* InAlO$_3$ [#161], biaxially strained by -1.5% in the (0001) plane, cell otherwise fixed: SCAN+rVV10 computed E$_g$ (direct) 3.246 eV
* Cs2LiYI6 [Fm-3m], -1% uniaxial strain along [110]: DFT-r2SCAN computed E$_g$ (direct) 3.418 eV